Within HSE, Rh_Y in zircon-type YVO4 (1 in 6) is found to have a computed largest spacing between adjacent energy levels near the Fermi level of 2.768 eV, a computed HOMO-LUMO gap of 2.768 eV, a total spin moment per cell of 4 Bohr magnetons and a maximum spin magnetic moment on a single atom of 2.821 Bohr magnetons. Measurements on undoped YVO4 (I41/amd) find a band gap of 3.7 eV (host lattice of activated phosphor).

HfSnS4 [P-3m1] was studied in r²SCAN+D3(BJ), where its computed largest spacing between adjacent energy levels near the Fermi level equals 1.455 eV and its computed HOMO-LUMO gap equals 1.455 eV.

Within rVV10, Al substituting for Ga (site 4 of 5) in In3Ga5Se6S2 [Pm] (1 in 10) is found to have a computed largest spacing between adjacent energy levels near the Fermi level of 0.249 eV and a computed HOMO-LUMO gap of 0.249 eV.

Within RS-DDH, Sr3Al3Ge2SbO14 [P321] is found to have a computed largest spacing between adjacent energy levels near the Fermi level of 6.938 eV and a computed HOMO-LUMO gap of 6.938 eV.

Within GGA-PBEsol, ordered In0.125Ga0.125Al0.75N [P3m1] is found to have a computed largest spacing between adjacent energy levels near the Fermi level of 1.142 eV and a computed HOMO-LUMO gap of 1.142 eV.

Within r²SCAN, Sb_Se in MgAl2Se4 [I-42m] (1 in 20) is found to have a computed largest spacing between adjacent energy levels near the Fermi level of 0.981 eV and a computed HOMO-LUMO gap of 0.981 eV.

Within DFT-LDA, SiGe5N8 [Pm] is found to have a computed largest spacing between adjacent energy levels near the Fermi level of 2.530 eV and a computed HOMO-LUMO gap of 2.530 eV.

Se_S (q = 0) (next to 4 Cd) in Cd3Zn3S2Se4 [P3m1] (48-atom cell) was studied in vdW-DF-cx, where its computed largest spacing between adjacent energy levels near the Fermi level equals 0.689 eV and its computed HOMO-LUMO gap equals 0.689 eV.

AuPO4 [C2/c] was studied in DSH (remark: doubtful), where its computed largest spacing between adjacent energy levels near the Fermi level equals 5.247 eV.

Within HSE, ordered Ga0.75Al0.25P0.875Sb0.125 [P1] is found to have a computed largest spacing between adjacent energy levels near the Fermi level of 1.505 eV and a computed HOMO-LUMO gap of 1.505 eV.

Within HSE, Ge substituting for Mg (4-fold site) in Mg3BN3 [P63/mmc] (1 in 24) is found to have a computed largest spacing between adjacent energy levels near the Fermi level of 1.273 eV and a computed HOMO-LUMO gap of 1.273 eV.

Zr_In (site 2 of 2) in InTeH [P1] (1 in 8) was studied in DD-r²SCANH (remark: doubtful), where its computed largest spacing between adjacent energy levels near the Fermi level equals 1.094 eV.

Within DD-r²SCANH, a neutral S vacancy (next to 3 Hg and 1 Zn) in HgZnSSe [Pm] (32-atom cell) is found to have a computed largest spacing between adjacent energy levels near the Fermi level of 1.913 eV and a computed HOMO-LUMO gap of 1.913 eV.

Within rVV10, H_i (q = 0) in ThNAt [P4/nmm] (24-atom cell) is found to have a computed largest spacing between adjacent energy levels near the Fermi level of 1.499 eV and a computed HOMO-LUMO gap of 0.454 eV.

Pt_Pd in pyrite-type PdN2 (1 in 16) was studied in HSE, where its computed largest spacing between adjacent energy levels near the Fermi level equals 0.766 eV and its computed HOMO-LUMO gap equals 0.766 eV.

As_S (site 1 of 3) in monoclinic Ga2S3 (1 in 24) was studied in HSE, where its computed largest spacing between adjacent energy levels near the Fermi level equals 1.419 eV, its computed HOMO-LUMO gap equals 1.200 eV, its total spin moment per cell equals 1 Bohr magnetons and its maximum spin magnetic moment on a single atom equals 0.431 Bohr magnetons. Measurements on undoped Ga2S3 (Cc) find a band gap of 3.2 eV.

Sc2GeO5 [C2/c] was studied in HISS, where its computed largest spacing between adjacent energy levels near the Fermi level equals 7.225 eV and its computed HOMO-LUMO gap equals 7.225 eV.

Within HSE, I_S (site 3 of 3) in Cd3S2Te [Fdd2] (1 in 8) is found to have a computed largest spacing between adjacent energy levels near the Fermi level of 1.394 eV and a computed HOMO-LUMO gap of 0.000 eV.

S_O (site 5 of 8) in BaHf2O5 [C2/m] (1 in 30) was studied in r²SCAN, where its computed largest spacing between adjacent energy levels near the Fermi level equals 3.360 eV and its computed HOMO-LUMO gap equals 3.360 eV.

Within GGA-PBEsol, a neutral Ra vacancy in NaRaIrH6 [F-43m] (36-atom cell) is found to have a computed largest spacing between adjacent energy levels near the Fermi level of 2.822 eV and a computed HOMO-LUMO gap of 0.000 eV.

Within HSE, Mg substituting for Ag in SrScAgTe3 [P21/m] (1 in 4) is found to have a computed largest spacing between adjacent energy levels near the Fermi level of 1.185 eV and a computed HOMO-LUMO gap of 0.000 eV.

As_S (site 5 of 8) in ordered Mg0.125Cd0.5Zn0.375S [P3m1] (1 in 24) was studied in ωB97X (remark: doubtful: differences from other cells or methods may come from unequal k-meshes, smearings or other settings), where its computed largest spacing between adjacent energy levels near the Fermi level equals 1.816 eV.

Within TASK, Zn_Na (site 1 of 2) in Na2SrSnCl6 [R3] (1 in 8) (remark: doubtful: the result may have an error that comes from the set-up or the analysis) is found to have a computed largest spacing between adjacent energy levels near the Fermi level of 2.877 eV.

Within r²SCAN-L, GeSb2Te4 [R3m] is found to have a computed largest spacing between adjacent energy levels near the Fermi level of 0.288 eV and a computed HOMO-LUMO gap of 0.288 eV.

Within optB88-vdW, Cl_S in Sn2TeS6 [P-31m] (1 in 18) is found to have a computed largest spacing between adjacent energy levels near the Fermi level of 0.483 eV and a computed HOMO-LUMO gap of 0.000 eV.

Within TPSSh, Mg_Zn in ZnSnSb2 [I-42d] (1 in 10) is found to have a computed largest spacing between adjacent energy levels near the Fermi level of 0.519 eV and a computed HOMO-LUMO gap of 0.519 eV. Measurements on undoped ZnSnSb2 (chalcopyrite, I-42d) find a band gap of 0.4 eV.

Zn13AgTi14O42 [R3] was studied in r²SCAN, where its computed largest spacing between adjacent energy levels near the Fermi level equals 2.395 eV and its computed HOMO-LUMO gap equals 0.000 eV.

Within HSE, SnGe5 [P21] is found to have a computed largest spacing between adjacent energy levels near the Fermi level of 0.667 eV and a computed HOMO-LUMO gap of 0.667 eV.

Within HSE, S_O (site 2 of 4) in SrBi2O4 [C2/m] (1 in 16) is found to have a computed largest spacing between adjacent energy levels near the Fermi level of 3.582 eV and a computed HOMO-LUMO gap of 3.582 eV.

Within r²SCAN, Bi_Sn in Na2CdSnBr6 [R3] (1 in 4) is found to have a computed largest spacing between adjacent energy levels near the Fermi level of 2.148 eV and a computed HOMO-LUMO gap of 0.000 eV.

Within CAM-B3LYP, BaSr11Ti2O16 [Pmmm] is found to have a computed largest spacing between adjacent energy levels near the Fermi level of 7.292 eV and a computed HOMO-LUMO gap of 7.292 eV.

Within r²SCAN+D3(BJ), Sr_Rb in Rb2RhF6 [P-3m1] (1 in 6) is found to have a computed largest spacing between adjacent energy levels near the Fermi level of 2.260 eV and a computed HOMO-LUMO gap of 0.000 eV.